Simulation summary

Ni7O8 (space group Fm-3m)
functional: r2SCAN+U
mass density: 6.27 g cm⁻³
signed distance to the hull of all other phases (positive above): -15 meV/atom

Sc2(CN2)3 (space group R-3c)
functional: r2SCAN+rVV10
mass density: 2.38 g cm⁻³
signed distance to the hull of all other phases (positive above): -56 meV/atom
cohesion energy: 6.38 eV atom⁻¹

PbSc2Se4 (space group R-3m)
functional: vdW-DF3-opt2
mass density: 5.74 g cm⁻³
signed distance to the hull of all other phases (positive above): 87 meV/atom
experiment: PbSc2Se4 (orthorhombic): density = 5.9808 g/cm³ (calculated from X-ray cell)

Ta2MoO8 (space group Cmm2)
functional: r2SCAN+rVV10
mass density: 7.52 g cm⁻³
signed distance to the hull of all other phases (positive above): 4 meV/atom
cohesion energy: 6.88 eV atom⁻¹

La3GeSe2 (space group Immm)
functional: r2SCAN+rVV10
mass density: 6.15 g cm⁻³
signed distance to the hull of all other phases (positive above): -6 meV/atom
cohesion energy: 5.61 eV atom⁻¹
DOS at the Fermi level: 0.33 per eV per atom

Ba5Sn3 (space group I4/mcm)
functional: r2SCAN
mass density: 4.90 g cm⁻³
signed distance to the hull of all other phases (positive above): 16 meV/atom
cohesion energy: 3.27 eV atom⁻¹
DOS at the Fermi level: 0.21 per eV per atom

ZnSn2TeO8 (space group C2/m)
functional: r2SCAN
mass density: 6.61 g cm⁻³
cohesion energy: 4.30 eV atom⁻¹

Mg9GaO8 (space group P-3m1)
functional: r2SCAN
mass density: 3.75 g cm⁻³
signed distance to the hull of all other phases (positive above): 41 meV/atom
cohesion energy: 4.90 eV atom⁻¹
DOS at the Fermi level: 0.03 per eV per atom

Ni2SiO6 (space group P-31m)
functional: r2SCAN
mass density: 5.49 g cm⁻³
signed distance to the hull of all other phases (positive above): 240 meV/atom
cohesion energy: 4.81 eV atom⁻¹

Mg6As3P (space group Ia-3)
functional: r2SCAN+rVV10
mass density: 2.91 g cm⁻³
signed distance to the hull of all other phases (positive above): 3 meV/atom
cohesion energy: 3.15 eV atom⁻¹

Mg2Te13 (space group C2)
functional: r2SCAN+rVV10
mass density: 5.77 g cm⁻³
cohesion energy: 2.65 eV atom⁻¹

ScSbO4 (space group P2/c)
functional: r2SCAN
mass density: 5.48 g cm⁻³
signed distance to the hull of all other phases (positive above): -87 meV/atom
cohesion energy: 5.55 eV atom⁻¹

Cs6GaO3 (space group Immm)
functional: r2SCAN
mass density: 2.42 g cm⁻³
signed distance to the hull of all other phases (positive above): 92 meV/atom
cohesion energy: 2.66 eV atom⁻¹
DOS at the Fermi level: 0.43 per eV per atom

orthorhombic Pb2Sb2O7 (space group Ima2)
functional: r2SCAN
mass density: 8.24 g cm⁻³
signed distance to the hull of all other phases (positive above): 4 meV/atom
cohesion energy: 4.29 eV atom⁻¹

Sc2AsS (space group I4_1/amd)
functional: r2SCAN
mass density: 4.27 g cm⁻³
signed distance to the hull of all other phases (positive above): 0 meV/atom
cohesion energy: 5.34 eV atom⁻¹
DOS at the Fermi level: 0.38 per eV per atom

CdGaAsTe (space group R3m)
functional: HSE06
mass density: 5.60 g cm⁻³
signed distance to the hull of all other phases (positive above): 133 meV/atom

Ta4WSi3 (space group I4/mcm)
functional: r2SCAN
mass density: 13.31 g cm⁻³
signed distance to the hull of all other phases (positive above): 4 meV/atom
cohesion energy: 7.30 eV atom⁻¹
DOS at the Fermi level: 0.50 per eV per atom

BeAl31As32 (space group P-43m)
functional: r2SCAN
mass density: 3.71 g cm⁻³
signed distance to the hull of all other phases (positive above): 12 meV/atom
cohesion energy: 3.84 eV atom⁻¹
DOS at the Fermi level: 0.15 per eV per atom

Ag2MnO3 (space group P4_12_12)
functional: r2SCAN+U
mass density: 6.84 g cm⁻³
signed distance to the hull of all other phases (positive above): 146 meV/atom

Ag2ZnTiSe4 (space group I-42m)
functional: r2SCAN
mass density: 5.34 g cm⁻³
signed distance to the hull of all other phases (positive above): 76 meV/atom
cohesion energy: 3.42 eV atom⁻¹

ThCuPSe (space group P3m1)
functional: r2SCAN
mass density: 7.22 g cm⁻³
signed distance to the hull of all other phases (positive above): 107 meV/atom
cohesion energy: 5.16 eV atom⁻¹

Cu3TaO4 (space group Cmmm)
functional: r2SCAN
mass density: 6.45 g cm⁻³
signed distance to the hull of all other phases (positive above): 145 meV/atom
cohesion energy: 5.37 eV atom⁻¹

Mg2AlB4O (space group R-3m)
functional: r2SCAN
mass density: 3.00 g cm⁻³
signed distance to the hull of all other phases (positive above): 145 meV/atom
cohesion energy: 5.06 eV atom⁻¹
DOS at the Fermi level: 0.15 per eV per atom

GaO (space group P4_2/m)
functional: r2SCAN
mass density: 4.29 g cm⁻³
signed distance to the hull of all other phases (positive above): 39 meV/atom
cohesion energy: 4.57 eV atom⁻¹

CoCuSi (space group Pnma), no spin
functional: r2SCAN
mass density: 7.62 g cm⁻³
cohesion energy: 4.60 eV atom⁻¹
DOS at the Fermi level: 0.449 per eV per atom

AlBS3 (space group Cmc2_1)
functional: r2SCAN
mass density: 2.18 g cm⁻³
cohesion energy: 4.55 eV atom⁻¹

half-Heusler MgCuSn
functional: PBEsol
mass density: 5.89 g cm⁻³
DOS at the Fermi level: 0.33 per eV per atom

GaAlN2 (space group Pna2_1)
functional: r2SCAN+rVV10
mass density: 4.78 g cm⁻³
signed distance to the hull of all other phases (positive above): 2 meV/atom
cohesion energy: 5.29 eV atom⁻¹

NaCaGa4P4 (space group P-3m1)
functional: PBEsol
mass density: 3.75 g cm⁻³
signed distance to the hull of all other phases (positive above): 40 meV/atom
DOS at the Fermi level: 0.24 per eV per atom

K2MgSiO4 (space group Pca2_1)
functional: r2SCAN+rVV10
mass density: 2.82 g cm⁻³
signed distance to the hull of all other phases (positive above): -17 meV/atom
cohesion energy: 5.20 eV atom⁻¹

3R-LaCuO2
functional: r2SCAN
mass density: 5.38 g cm⁻³
signed distance to the hull of all other phases (positive above): 19 meV/atom
cohesion energy: 5.87 eV atom⁻¹

AuI (space group F-43m)
functional: r2SCAN+rVV10
mass density: 8.17 g cm⁻³
signed distance to the hull of all other phases (positive above): 196 meV/atom
cohesion energy: 2.47 eV atom⁻¹
DOS at the Fermi level: 0.00 per eV per atom
experiment: AuI (P42/ncm): density = 8.25 g/cm³ (293 K, pycnometry), cohesive energy = 501 kJ/mol (heats of formation)